r2SCAN with semicore states predicts that an In atom (bonded to 6 O at 2.08 to 2.46 Å) in amorphous 3:2:1 indium-gallium-zinc oxide (quenched structure 1, no defects) (remark: such values missed their lab check, which had only other elements; a learned potential made the glass) has a ¹¹⁵In NMR quadrupolar coupling parameter C_Q of 282 MHz. r2SCAN+rVV10 predicts that the etch step (*Si)3SiH + HF(g) + H2O(g) → (*Si)3SiF + H2(g) + H2O(g) (HF replacing H, with H2O as the proton's relay) on Si(111) with every top Si atom bearing a single H (surface unit cell of 1.15 nm²) has a silicon-fluorine distance in the transition-state geometry, for the bond that forms of 1.82 Å, an oxygen-hydrogen distance in the transition-state geometry, for the bond that forms of 1.02 Å, a H-H distance at the transition state (a bond that the reaction forms) of 1.18 Å, a r(F-H) at the TS, bond broken of 1.52 Å, a r(O-H) at the TS, bond broken of 1.10 Å and a r(Si-H) at the TS, bond broken of 1.62 Å. transition-state theory on rev-vdW-DF2//r2SCAN+rVV10 gives ZrCl4 adsorbed on a full inhibitor layer of (dimethylamino)trimethylsilane (bound by SiMe3(NMe2) → SiC5H14N* + ½ H2; 2.0 per nm²), less one molecule per cell, on clean W(110) (1.48 nm² surface unit cell) (remark: not checked against measurements; with estimated vibrations) an Arrhenius activation energy for molecular desorption (250 °C) of 3.45 eV, a log10(k_des/s⁻¹) for molecular desorption at 150 °C of -23.4, a log10(k_des/s⁻¹) for molecular desorption at 250 °C of -15.5 and a log10(k_des/s⁻¹) for molecular desorption at 350 °C of -10.2. r2SCAN+rVV10 predicts that the reaction [C5H7O2]* + Mo(cht)(CO)3 → [C5H7O2]Mo(cht)(CO)2* + CO (Mo(cht)(CO)3 = tricarbonyl(cycloheptatriene)molybdenum) at a full inhibitor layer of acetylacetone (enol) (bound by Hacac + NH2* → C5H7O2* + NH3; 3.4 per nm²) on amorphous Si3N4 with 4.3 NH2 and 4.3 NH per nm² (1.16 nm² cell) (remark: an unconfirmed saddle; one patch of a glass that a learned potential made; the slab has a lower form) has a reacting Mo-O distance at the transition state of 2.29 Å and a reacting Mo-C distance at the transition state of 2.45 Å. r²SCAN predicts that Fe_{Al} in monoclinic Al3YN4 [Cm, #8] (atomically ordered alloy, substitution at the 2a Wyckoff site, 4 neighbouring N atoms, average site–N distance 1.96 Å) has a local magnetic moment on the Fe atom in charge state +2, within its PAW sphere of 2.58 Bohr magnetons, a local magnetic moment on the Fe atom in charge state +1, within its PAW sphere of 3.31 Bohr magnetons, a local magnetic moment on the Fe atom in charge state 0, within its PAW sphere of 3.83 Bohr magnetons and a local magnetic moment on the Fe atom in charge state -1, within its PAW sphere of 3.40 Bohr magnetons. ωB97M-V without VV10//ωB97X-D3(BJ) gives gaseous AsHBr (name: bromohydridoarsenic) a dipole moment of 1.50 D. PBEsol ΔSCF on r2SCAN+rVV10 geometries predicts that a C atom (bonded to H and 2 C, and to Ru of the surface) of intact adsorbed Ru(EtCp)2 on bare RuAl(110) (coverage 1.00 per nm²) (remark: not checked against measurements; partly dissociated, with a bond stretched by over 18%; at best metastable, as a reacted form is lower) has a C 1s core-level shift (CLS), vacuum-aligned by adding the adsorbate-free surface's work function, referenced to C bonded to H, 2 C and Ru in an isolated Ru(EtCp)2 molecule (heavy-neighbour distances 1.43, 1.43 and 2.18 Å) of -0.57 eV. ωB97M-V//r2SCAN+rVV10 gives SiH2(NHtBu)2 adsorbed on fluorinated β-Ga2O3(010), with 2.9 terminal F and 8.7 bridging F per nm² (coverage 0.49 × 10¹⁴ cm⁻², molecular state) (remark: not checked against measurements; the surface is metastable, as it has a lower form; at best metastable, as a reacted form is lower in r2SCAN+rVV10; a bond of the surface opens) a binding energy to the surface (negative if bound) of -2.40 eV. LAK on r2SCAN geometries gives an O atom (bonded to 1 In and 2 Ga; 3.29 Å from the defect) at interstitial H (charge +1; as a hydroxyl; nearest metals In at 2.5 Å, Zn at 2.5 Å, Zn at 2.5 Å, Ga at 2.9 Å and In at 3.2 Å) in amorphous 1:1:2 indium-gallium-zinc oxide (remark: such values missed their lab check; a learned potential made the glass) a C_Q (e²qQ/h) of ¹⁷O of 4.64 MHz. RPBE//r2SCAN+rVV10 predicts that the etch step CF3I(g) → CF3 (on 1 O and 1 Zr) + I (on 2 Zr) (CF3I breaking its C-I bond) on clean m-ZrO2 (-111) surface (1.33 nm² supercell) (remark: not checked against measurements) has an E_a (from the adsorbed state) of 2.02 eV, an E(TS) − E(separated reactants) of 2.32 eV, a backward activation energy E_a,b of 3.70 eV and an E_a,overall (largest value of later-state energy minus earlier-state energy) of 2.32 eV. RPBE gives diffusion of oxygen along the Σ3 (111)[1-10] symmetrical tilt grain boundary in face-centered cubic aluminum (remark: the same calculation in r2SCAN missed its lab check) an energy change on segregation from the lowest-energy site in bulk Al (negative if energetically favourable) of 0.00 eV. HSE06-D3(BJ)//r2SCAN+rVV10 gives the reaction SiMe3(OMe) → SiMe3* + OMe* (with further changes of bonds; SiMe3(OMe) = methoxytrimethylsilane) on amorphous HfO2 with 6.7 OH per nm² (1.19 nm² cell) (remark: r2SCAN+rVV10 missed its lab check on barriers; a lower path may exist; one patch of a glass that a learned potential made) an activation barrier relative to the adsorbed state of 1.40 eV and an apparent barrier (transition state vs. separated reactants) of 0.01 eV. scalar-relativistic MP2 gives an isolated pair of neutral Al and Ge atoms (lowest electronic state found, classical scattering by the repulsive part of the potential, by centre-of-mass energy) (remark: not checked against measurements) a σ_MT(E = 100 eV) of 3.09 Å², a σ_MT(E = 300 eV) of 1.80 Å², a σ_MT(E = 1000 eV) of 0.905 Å² and a σ_MT(E = 3000 eV) of 0.416 Å². r2SCAN+rVV10 gives O-deficient t-ZrO2 (P42/nmc) with 1.56% of O sites vacant and uncompensated (sharing the in-plane lattice of the polar phase's (111) film at -2% biaxial strain, in the orientation where its own energy is lowest, Zr32O63 computational cell) (remark: this method missed its lab check) a mean static dielectric constant at fixed strain of 47.8, an out-of-plane static dielectric constant (constant strain, fourfold axis ~55° from the surface normal) of 66.8, a smallest principal static relative permittivity, strain-clamped of 18.2, an intermediate principal component of the static permittivity tensor (clamped) of 39.9 and a maximum principal static dielectric constant, strain-clamped of 85.4. RPBE on rescaled r2SCAN geometries predicts that a free-standing wire, 0.48 nm across and running along [100], of cubic AlMo3 [Pm-3n, #223] (6-atom Al2Mo4 repeat unit) (remark: not checked against measurements) has a per-atom excess energy E_exc vs. bulk (0 K, extra atoms vs. Al metal) of 1.862 eV atom⁻¹ and a 0 K surface excess energy per nominal area with a metallic Al reservoir for off-stoichiometric atoms of 2.34 J/m2. r2SCAN+rVV10 predicts that In_{Ge} in cristobalite-like germanium(IV) selenide [I-42d, #122] has a QTAIM charge of the In atom with the defect in the -1 charge state of 1.11 e. r²SCAN gives InGaZnO4 (R3m) with [Sn_In] = 4.9×10²⁰ cm⁻³ (4% of all In sites) (periodically doped crystal, Ga and Zn segregated by layer, neutral dopants, cell held at the pristine r2SCAN size and shape, no spin-orbit interaction) (remark: not checked against measurements) an E_F − E_C (undoped host with the same number of electrons in jellium) of 0.789 eV. DD-PBE0 predicts that the N_O defect in a-In-Ga-Zn-O with a cation ratio of In:Ga:Zn = 2:1:1 (n-type limit (E_F at the CBM), chemical potentials set by ½N2 and ½O2, original first shell of the O site: Ga at 1.87 Å, In at 2.10 and 2.25 Å) (remark: a learned potential made the glass; not checked against measurements, and a related check on crystals missed; a single hole may be bound too weakly; one site in one model) has a defect formation energy, q = 0 of 4.50 eV. CCSD(T)//ωB97X-D3(BJ) predicts that the gas-phase dissociation PMe2(NHMe) → PMe(NHMe) + CH3 (remark: not checked against measurements) has a 0 K bond dissociation energy of 2.94 eV. rev-vdW-DF2 predicts that WCl6 adsorbed on Ir(111), with a quarter layer of O in fcc hollows (2×2) (coverage 0.98 per nm², reacted: split into WCl5 (on Ir and O) and Cl (on Ir), 1 W-Cl bond opened) (remark: not checked against measurements; other products may be lower) has an adsorption energy of the reacted state relative to the gas-phase molecule (negative if exothermic) of -3.36 eV. transition-state theory on PBEsol with r2SCAN+rVV10's prefactor gives a single Cu adatom on a coherently strained Pt bilayer on a substrate of Ru(0001) (remark: not checked against measurements; the added element's arrangement is assumed) an adatom hop rate per path along the easy diffusion direction at 25 °C of 4.4e+09 s⁻¹, an adatom hop rate per path along the easy diffusion direction at 100 °C of 1.6e+10 s⁻¹ and an adatom hop rate per path along the easy diffusion direction at 250 °C of 6.6e+10 s⁻¹. r2SCAN-D4//ωB97X-D3(BJ) gives the gas-phase dissociative ionization e⁻ + TiH2F → TiH2⁺ (rearranged) + F + 2 e⁻ (remark: not checked against measurements) a 0 K thermochemical threshold energy of 13.28 eV. HSE06 on r2SCAN geometries predicts that an O atom (bonded to 1 In, 1 Ga and 1 Zn; 3.72 Å from the defect) at interstitial H (charge +1; as a hydroxyl; nearest metals In at 2.5 Å, Zn at 2.7 Å, In at 2.8 Å, Ga at 2.9 Å and In at 3.1 Å) in amorphous 2:1:2 indium-gallium-zinc oxide (remark: such values missed their lab check; a learned potential made the glass) has a C_Q (e²qQ/h) of ¹⁷O of 4.40 MHz. harmonic transition-state theory on optB88-vdW//rev-vdW-DF2 predicts that the reaction cyclo[C(CH2CH3)(SiCl3)CHCHCHCH]* → (EtCp)* + SiCl3* on Si-terminated NiSi2(111) (remark: the same calculation in rev-vdW-DF2 missed its lab check on barriers) has a log10(k_f/s⁻¹) at 200 °C of 0.1, a log10(k_f/s⁻¹) at 300 °C of 2.7, a log10(k_f/s⁻¹) at 400 °C of 4.6, a log10 k_b (s⁻¹ per site, unit coverages) at 300 °C of -6.9 and a log10 of the reactive uptake coefficient per gas-surface collision at T = 300 °C of -7.6. HSE06 on r2SCAN geometries predicts that an O atom (bonded to 1 In and 3 Zn; 2.58 Å from the defect) at an O vacancy holding one H (charge -1; as H on metal; the missing O was bonded to 1 In, 1 Ga and 2 Zn; nearest metals In at 1.9 Å, Ga at 1.9 Å, Zn at 2.4 Å, Zn at 2.4 Å and Zn at 3.4 Å) in amorphous 2:1:3 indium-gallium-zinc oxide (remark: such values missed their lab check; a learned potential made the glass; it may ionize in a larger cell; metals trap two of the electrons, and in HSE06 such forms are almost never as stable as charge +1; the sign means little, as η is near 1) has a C_Q (e²qQ/h) of ¹⁷O of 1.76 MHz. HSE predicts that V_O near the orthorhombic Hf0.5Zr0.5O2(100)/amorphous SiO2 interface (interface 1 + 1.8 Å into o-Hf0.5Zr0.5O2, 2 hafnium + 1 zirconium neighbours) (remark: one site in one model; a metastable level; this method missed its lab check) has an E_t − E_v (0/-1), a-SiO2 of 5.85 eV, an E_c − E(0/-1), amorphous SiO2 of 1.63 eV, an E(-1/-2) − E_v, orthorhombic Hf0.5Zr0.5O2 of 5.03 eV, a transition level below conduction band of orthorhombic Hf0.5Zr0.5O2 (-1/-2) of 0.54 eV, an E_t − E_v (-1/-2), a-SiO2 of 5.62 eV and an E_c − E(-1/-2), amorphous SiO2 of 1.85 eV. LAK on r2SCAN geometries predicts that a Ga atom (bonded to 4 O; 3.46 Å from the defect) at interstitial H (charge -1; as H on metal; nearest metals Zn at 1.7 Å, In at 1.9 Å, Ga at 2.9 Å, In at 3.1 Å and Ga at 3.5 Å) in amorphous InGaZnO4 (cooled at 270 K/ps) (remark: such values missed their lab check; a learned potential made the glass; usually not the lowest form at this charge; includes a lasting rearrangement of the glass) has a ⁷¹Ga C_Q of -15.6 MHz. r2SCAN+rVV10 gives one bismuth atom on an unsupported GaSe monolayer with one selenium vacancy on the upper side (adatom binding site reached from the lower side) an atoms-in-molecules (AIM) charge on Bi of 0.06 e, a Hirshfeld atomic spin moment, Bi of 2.68 Bohr magnetons, a total magnetisation of 3 Bohr magnetons and a nearest-neighbour Bi–Se distance of 3.76 Å. transition-state theory on r2SCAN+rVV10 gives the reaction APTES → C9H22NO3Si* + H* (by N-H scission; APTES = (3-aminopropyl)triethoxysilane) on amorphous Al2O3 with 7.2 OH/nm² (1.11 nm² supercell, gas pressure 10 Pa) (remark: this method missed its lab check on sticking probabilities; crowded by its periodic images; one patch of a glass that a learned potential made; the slab has a lower form; with estimated vibrations) a log10(ν / s⁻¹) of the reaction out of the adsorbed state at 250 °C of 11.9 and a log10 of the first-order rate constant for reaction of the adsorbed species, in s⁻¹, at 250 °C of -2.6. DD-RSH-CAM + a hydrogenic model with r2SCAN's band mass gives Si on Zn's site in Zn2SnO4 [P4122] (on the 4c site with 4 O neighbours at a mean 1.99 Å) (remark: the host's gap may be too wide) a (+2/+1) defect level above the top of the valence band of 4.67 eV, a (+2/+1) defect level below the bottom of the conduction band of 0.11 eV, a (+1/0) defect level above the top of the valence band of 4.75 eV and a (+1/0) defect level below the bottom of the conduction band of 0.03 eV. r2SCAN-D4//ωB97X-D3(BJ) predicts that the EI fragmentation SnCl2(NH3) + e⁻ → [NH3]⁺ + SnCl2 + 2e⁻ (gas phase) (remark: not checked against measurements) has a 0 K thermochemical threshold energy of 10.87 eV. r2SCAN-D4//ωB97X-D3(BJ) predicts that the gas-phase ion-pair formation e⁻ + GeMe2Et → GeMe2⁻ + C2H5⁺ + e⁻ (remark: not checked against measurements) has a 0 K thermochemical threshold energy of 9.47 eV.